First-principles data

monoclinic Na2ZnGeSeS3 (space group No. 8), at the lattice parameters of Na2ZnSnSeS3 / SCAN / calculated VBM–CBM gap 1.30 eV
tetragonal AlGa2PAs2 (space group No. 119), +3% strain along [100], no Poisson relaxation / TPSSh / calculated VBM–CBM gap 1.76 eV
orthorhombic NaYSeTe (space group No. 24) / PBEsol / calculated VBM–CBM gap 1.92 eV
triclinic CuPbAsO4 (space group No. 2), under biaxial strain of +1.5% in the (001) plane, other dimensions fixed / DD-r2SCANH / calculated VBM–CBM gap 4.10 eV
orthorhombic MgZn2Se3 (space group No. 31) / HSE06 / calculated VBM–CBM gap 2.71 eV
M'-GdTaO4, [010], [100] shear strain component = +4.5% / HSE06 / calculated VBM–CBM gap 5.73 eV
orthorhombic HfZrMn2Fe2P4 (space group No. 21) / r2SCAN+rVV10 / calculated VBM–CBM gap 0.00 eV
orthorhombic Cd6Te5S (space group No. 23) / HSEsol / calculated VBM–CBM gap 0.84 eV
2H-SnS2 (space group P-3m1) / rMS-RPBEl / calculated VBM–CBM gap 1.73 eV [expt.: band gap 2.21 eV (single crystal, grown by chemical vapor transport)]
orthorhombic Rb2PdOSe (space group No. 44), [010], [001] shear strain component = +1.8% / HSE06 / calculated VBM–CBM gap 2.23 eV
BeZnPbSiAs4 (space group I-4), on the lattice of BeZnGeSiAs4 / PBEsol / calculated VBM–CBM gap 0.00 eV
orthorhombic Cd3BeSeTe3 (space group No. 25) / ωB97X / calculated VBM–CBM gap 5.82 eV
zircon-type BiVO4 / HSE06 / calculated VBM–CBM gap 3.74 eV
tetragonal BaSr3S4 (space group No. 123) / evGW0@r2SCAN / calculated VBM–CBM gap 4.05 eV
SrHgO2 (space group P63/mmc), on the lattice of CaHgO2 / PBEsol (remark: doubtful: two programs disagree under PBEsol) / calculated VBM–CBM gap 2.40 eV
orthorhombic BaGa2Se2Te2 (space group No. 66) / PBEsol / calculated VBM–CBM gap 0.95 eV